Simulation summary

[r2SCAN+rVV10] pristine TiN(100), reaction Ru(EtCp)2 → C14H17Ru* + H* (by C-H scission, with the H going to the surface's N; Ru(EtCp)2 = bis(ethylcyclopentadienyl)ruthenium), 1.16 nm² cell: final-state (FS) bond length of the new H–N bond = 1.04 Å
[HSE06] Si dangling bond (backed by two Si and one O) with added Cl near the interface of La-doped HfO2/SiO2 on Si(001), 0.4 Å into the Si from interface 4, the lower (001) face of Si against SiO2 (remark: one site in one model; shallow levels aren't counted; a lower structure may be missing): stable charge state throughout the Si band gap = 0.00 e
[r2SCAN] Cl substituting for Ru at the Σ7 (321)[-111] symmetric tilt grain boundary in CsCl-type RuAl, substituting for Ru 2.1 Å from the boundary plane, one solute atom per 1.00 nm² (remark: not checked against measurements): E_seg vs. substitutional solute in bulk RuAl (E_seg < 0: segregation favored) = -1.10 eV
[RPBE//rev-vdW-DF2] dissociation of adsorbed SiBr2Cl2 into SiBrCl2* and Br* on Si-terminated C54 TiSi2(111) (remark: the reactant is unbound in this method, so this means little): forward activation barrier from the adsorbed reactant = 0.67 eV